Computed values

We ran PBEsol on HSE06 geometries on a substitutional Al impurity at the Si site adjacent to a substitutional vanadium impurity at the Si site in 4H-silicon carbide (4H polytype, charge -1, spin 1/2, on the hexagonal site of Si and the quasi-cubic site of Si, about Cs symmetry, nucleus: V with 4 C at 1.92 to 1.98 Å, part of the defect and with the most spin) (remark: transition-metal guests' couplings missed their lab check; the orbital term is left out, and may be large) and found that its isotropic ⁵¹V hyperfine coupling a is -59.4 MHz and its axial ⁵¹V hyperfine coupling b (A∥ = a + 2b) is -81.6 MHz.
When interstitial vanadium (V, which isn't a vacancy) in zinc-blende SiGe in F-43m (an ordered alloy, charge +2, spin 3/2, about Td symmetry, nucleus: V with 4 Si at 2.51 Å and 6 Ge at 2.81 to 2.82 Å, part of the defect and with the most spin) is calculated with PBEsol on HSE06 geometries (remark: transition-metal guests' couplings missed their lab check; the orbital term is left out, and may be large), the isotropic ⁵¹V hyperfine coupling a is -49.6 MHz and the axial ⁵¹V hyperfine coupling b (A∥ = a + 2b) is 0.00 MHz.
When a substitutional vanadium impurity at the Al site in alpha-aluminum oxide (charge -1, spin 3/2, about C3 symmetry, nucleus: V with 6 O at 2.03 to 2.08 Å, part of the defect and with the most spin) is calculated with DD-PBE0 on HSE06 geometries (remark: transition-metal guests' couplings missed their lab check; the orbital term is left out, and may be large), the isotropic ⁵¹V hyperfine coupling a is -137 MHz and the axial ⁵¹V hyperfine coupling b (A∥ = a + 2b) is 1.06 MHz.
When a substitutional vanadium impurity at the Y site in cubic yttria in Ia-3 (charge -1, spin 3/2, on the Y site with 6 O at a mean 2.28 Å, about S6 symmetry, nucleus: V with 6 O at 2.27 Å, part of the defect and with the most spin) is calculated with PBEsol on HSE06 geometries (remark: transition-metal guests' couplings missed their lab check; the orbital term is left out, and may be large), the isotropic ⁵¹V hyperfine coupling a is -97.7 MHz and the axial ⁵¹V hyperfine coupling b (A∥ = a + 2b) is 7.35 MHz.
We ran HSE06 on a substitutional vanadium impurity at the Sn site in rutile tin dioxide in P4_2/mnm (charge 0, spin 1/2, about D2h symmetry, nucleus: V with 6 O at 1.95 to 1.97 Å, part of the defect and with the most spin) (remark: transition-metal guests' couplings missed their lab check; the orbital term is left out, and may be large) and found that its isotropic ⁵¹V hyperfine coupling a is -111 MHz and its axial ⁵¹V hyperfine coupling b (A∥ = a + 2b) is -109 MHz.
We ran DD-PBE0 on HSE06 geometries on vanadium (V, which isn't a vacancy) on Ti's site in anatase TiO2 in I41/amd (charge 0, spin 1/2, about Cs symmetry, nucleus: V with 6 O at 1.77 to 2.08 Å, part of the defect and with the most spin) (remark: transition-metal guests' couplings missed their lab check; the orbital term is left out, and may be large) and found that its isotropic ⁵¹V hyperfine coupling a is -128 MHz and its axial ⁵¹V hyperfine coupling b (A∥ = a + 2b) is -109 MHz.